crystal, space group, functional, result
YAlSe3, No. 62, DFT (r2SCAN), bulk modulus 69 GPa
Ca4As2S, I-42d, "AMSET without the carriers' screening of phonons (r2SCAN's bands fitted to HSE06's, with spin-orbit coupling)", "fraction of hole scattering due to polar phonons in the pure crystal at 300 K 99 %; AMSET peak σS² along the most favorable axis divided by σS² along the least favorable axis at equal p-type doping and 300 K 1.0; doping-optimised p-type AMSET power factor along the most favourable axis at 300 K 2.7 μW/(cm K²); p-type conductivity at p = 10¹⁹ cm⁻³ and 300 K (AMSET) 42 S/cm; μh (p = 10¹⁹ cm⁻³, 300 K, AMSET) 26 cm2/V·s"